Computed values

With rev-vdW-DF2, we obtain for ruthenium (10$\bar{1}$5) [P6$_3$/mmc] (outer planes as cut: Ru/Ru/Ru/Ru at depths of 0.0/0.7/0.8/1.5 Å) (remark: not checked against measurements) a work function φ of 4.87 eV. When Ru (hcp, P63/mmc) is measured, the work function is 4.52 eV (photoelectric).
With RPBE//rev-vdW-DF2, we obtain for rhodium silicide (110) [Pnma] (outer planes as cut: Si/Si/Rh/Rh at depths of 0.0/0.4/0.8/0.9 Å, axes: 5.6 × 3.1 × 6.4 Å) (remark: not checked against measurements) a work function φ of 4.50 eV.
With r2SCAN+rVV10, we obtain for a pseudomorphic monolayer of Ru on Cu(111) (remark: the slab's magnetism may be an artefact; the added element's arrangement is assumed) a work function φ of 5.63 eV.
Calculations on scandium monosilicide (131) [Cmcm] (outer planes as cut: Sc/Sc/Si2/Sc at depths of 0.0/1.4/1.7/2.1 Å, axes: 4.0 × 9.9 × 3.7 Å) with RPBE//rev-vdW-DF2 (remark: not checked against measurements) yield a work function φ of 2.77 eV.